First-principles data

r²SCAN run on Ca2AgAu4Sb3 in P-4m2 finished: minimum optical phonon frequency ω_min at the Γ point (imaginary modes negative) = -32.40 cm^-1
r²SCAN run on FeGaO3 in P6_3/mmc, no. 194 (remark: not the ground state) finished: minimum optical phonon frequency ω_min at the Γ point (imaginary modes negative) = 93.40 cm^-1
GGA-PBEsol run on SrMgZnGa2 in I-4m2, no. 119 finished: minimum optical phonon frequency ω_min at the Γ point (imaginary modes negative) = 90.96 cm^-1
GGA-PBEsol run on In5Al2P4As3 in R3m, no. 160, (0001) biaxial strain, ε = +2.4% finished: minimum optical phonon frequency ω_min at the Γ point (imaginary modes negative) = 29.36 cm^-1
GGA-PBEsol run on Ag2ZnGeTe4 in I-4, no. 82 finished: minimum optical phonon frequency ω_min at the Γ point (imaginary modes negative) = 28.56 cm^-1, mean κ_lat (T = 300 K) = 2.071 W/mK, lattice thermal conductivity κ⊥ (normal to c) at 300 K = 2.103 W/mK, Tr(κL)/3 at 300 K with zero isotopic mass variance = 2.084 W/mK
GGA-PBEsol run on Be2ZnSe3 in Cc, no. 9, (001) biaxial strain, ε = +3.6% finished: minimum optical phonon frequency ω_min at the Γ point (imaginary modes negative) = 73.88 cm^-1, ε∞ (isotropic average) = 6.535, long-wavelength index of refraction (isotropic average) = 2.556
PET-OMat-S (machine-learned potential) run on Hg5S2SeTe2 in R3m finished: minimum optical phonon frequency ω_min at the Γ point (imaginary modes negative) = 17.59 cm^-1
r²SCAN run on Sr2Sn4Sb3As in Cm finished: minimum optical phonon frequency ω_min at the Γ point (imaginary modes negative) = 45.56 cm^-1
GGA-PBEsol run on InAu2AsTe4 in P1, no. 1 finished: minimum optical phonon frequency ω_min at the Γ point (imaginary modes negative) = 11.96 cm^-1
GGA-PBEsol run on W3MoRh2 in Fmm2, no. 42 finished: minimum optical phonon frequency ω_min at the Γ point (imaginary modes negative) = 45.67 cm^-1
HSE run on SrMgInZn in R3m, no. 160 finished: minimum optical phonon frequency ω_min at the Γ point (imaginary modes negative) = 78.02 cm^-1
LDA run on RbMgBi in P4/nmm, no. 129, (110) biaxial strain, ε = -0.75% finished: minimum optical phonon frequency ω_min at the Γ point (imaginary modes negative) = 51.70 cm^-1
r²SCAN run on ScAl2B2N5 in Imm2, no. 44, fixed GaAl2B2N5 cell finished: minimum optical phonon frequency ω_min at the Γ point (imaginary modes negative) = 125.7 cm^-1
LDA run on YCuSe2 in R-3m, no. 166 finished: minimum optical phonon frequency ω_min at the Γ point (imaginary modes negative) = 51.94 cm^-1
r²SCAN run on Heusler Co2MnGa in Fm-3m, +1.6% uniaxial strain along [110] finished: minimum optical phonon frequency ω_min at the Γ point (imaginary modes negative) = 217.0 cm^-1
r²SCAN run on Ba2Ni2SnSbGe4 in Amm2, no. 38, fixed Ba2Pt2SnSbGe4 cell finished: minimum optical phonon frequency ω_min at the Γ point (imaginary modes negative) = 61.58 cm^-1